{"formula": "Ni3Pd", "sg": "Cmmm", "case": "at 4 GPa", "xc": "DFT (PBE)", "⟨vF⟩ [10⁵ m/s]": 2.890, "degree of spin polarisation around EF [%]": -65.79, "largest local magnetic moment (spin contribution) [μ_B]": 0.676}
{"formula": "Co1 Ge1 Ni1 Si1", "sg": "Pmm2", "case": "-3% (100) biaxial strain, out-of-plane dimension fixed", "xc": "DFT (PBEsol)", "⟨vF⟩ [10⁵ m/s]": 3.293, "energy difference ΔE with respect to the unstrained lattice [meV per atom]": 33.69, "direction-averaged in-plane stress σip (positive for tension) [GPa]": -15.75}
{"formula": "AgInSe2", "sg": "P4/mmm", "xc": "DFT (PBE)", "remark": "doubtful", "⟨vF⟩ [10⁵ m/s]": 7.271}
{"formula": "CsCl-type CuZr", "case": "-3% equibiaxial strain in (111)", "xc": "DFT (PBE)", "⟨vF⟩ [10⁵ m/s]": 3.115, "degree of spin polarisation around EF [%]": -10.16, "largest local magnetic moment (spin contribution) [μ_B]": 0.168, "energy difference ΔE with respect to the unstrained lattice [meV per atom]": 19.01, "direction-averaged in-plane stress σip (positive for tension) [GPa]": -5.389}
{"formula": "AuAlO2", "sg": "P4/mmm", "xc": "PBE+D3(BJ)", "⟨vF⟩ [10⁵ m/s]": 2.192}
{"formula": "hafnium nitride (HfN)", "sg": "P63/mmc", "case": "+1.6% uniaxial deformation along [0001], cell otherwise fixed", "xc": "r2SCAN meta-GGA", "remark": "doubtful", "⟨vF⟩ [10⁵ m/s]": 6.722}
{"formula": "S1 Se1 Ti1", "sg": "R3m", "xc": "DFT (PBE)", "⟨vF⟩ [10⁵ m/s]": 1.941}
{"formula": "In1 Sn1 Te2", "sg": "P4/mmm", "case": "-1% equibiaxial strain in (001)", "xc": "DFT-LDA", "⟨vF⟩ [10⁵ m/s]": 6.270, "energy difference ΔE with respect to the unstrained lattice [meV per atom]": 1.923, "direction-averaged in-plane stress σip (positive for tension) [GPa]": -0.978}
{"formula": "As1 Au3", "sg": "Pm-3m", "xc": "DFT (PBEsol)", "remark": "doubtful", "⟨vF⟩ [10⁵ m/s]": 8.903}
{"formula": "L12 PtCu3", "xc": "optB88-vdW", "remark": "doubtful", "⟨vF⟩ [10⁵ m/s]": 6.122}
{"formula": "manganese telluride (MnTe)", "sg": "P63/mmc", "xc": "LDA (VWN)", "⟨vF⟩ [10⁵ m/s]": 3.012, "largest local magnetic moment (spin contribution) [μ_B]": 3.670, "experiment": "ordered moment 5 μB (NiAs type, for Mn)"}
{"formula": "ZrN", "sg": "P63/mmc", "case": "-1.5% biaxial strain in the (0001) plane", "xc": "DFT-LDA", "remark": "doubtful", "⟨vF⟩ [10⁵ m/s]": 4.716}
{"formula": "HfMoN2", "sg": "P-3m1", "xc": "DFT (PBEsol)", "⟨vF⟩ [10⁵ m/s]": 3.928}
{"formula": "hcp zinc", "case": "under 5 GPa pressure", "xc": "DFT (PBE)", "remark": "doubtful", "⟨vF⟩ [10⁵ m/s]": 14.73}
{"formula": "Ag3 Ni1", "sg": "P4/mmm", "case": "uniaxially strained by -1.5% along [110]", "xc": "LAK", "⟨vF⟩ [10⁵ m/s]": 6.065}
{"formula": "AuSn3", "sg": "Pm-3m", "xc": "AM05", "⟨vF⟩ [10⁵ m/s]": 9.374}